DFT results

crystal & space group & case & method & remark & result \\
\hline
TeO2F2 & P21/c & - & r²SCAN+rVV10 & - & shear modulus G 41 GPa; elastic modulus 97 GPa \\
NaCr2OF5 & Pmc21 & - & r²SCAN+U & - & calculated direct band gap 2.38 eV \\
PbMgCd4O2(OH)6F4 & No. 6 & - & r²SCAN+rVV10 & - & bulk elastic modulus 99 GPa \\
Mg3ScN3 & No. 46 & - & r2SCAN meta-GGA & - & ΔEf -1.18 eV/atom \\
Co3Rh (211) & No. 225 & - & r2SCAN meta-GGA & perhaps lowered by a distortion & surface formation energy 2.42 J/m2 \\
Ba2CuTe3 & No. 63 & no spin & r2SCAN meta-GGA & - & volume per atom 38.8 Å^3/atom \\
Bi3Sb5Te2Se7S3 & No. 11 & - & r²SCAN+rVV10 & - & crystallographic density Dx 5.99 g/cm3; formation energy with respect to competing phases 39 meV per atom; atomisation energy per atom 3.03 eV/atom \\
ZnCoSe2 & P-4m2 & - & r²SCAN+rVV10 & - & net magnetization 0.00 Bohr magnetons per atom \\
CuHgO2 & No. 14 & - & HSE06 hybrid DFT & - & calculated direct band gap 2.63 eV \\
Fe3B & P42/n & - & r2SCAN meta-GGA & - & ΔEf -0.17 eV/atom \\
Ca3MoO5 & No. 14 & - & r2SCAN meta-GGA & - & ΔEf -2.81 eV/atom \\
Nb2Fe & I4/mmm & (105) surface & r2SCAN meta-GGA & - & surface formation energy 2.50 J/m2 \\
SrTmCuFeO5 (103) & No. 99 & - & r²SCAN+U & may be polar & surface formation energy 1.16 J/m2 \\
Cu3ZrO4 & No. 15 & - & r2SCAN meta-GGA & - & volume per atom 12.6 Å^3/atom \\
AgAu5Se3 & C2/c & - & r²SCAN+rVV10 & - & crystallographic density Dx 11.53 g/cm3; formation energy with respect to competing phases 45 meV per atom; atomisation energy per atom 3.41 eV/atom; DOS at EF 0.01 per eV per atom \\
TaReOsAl (210) & No. 216 & - & r2SCAN meta-GGA & - & electron work function 4.36 eV \\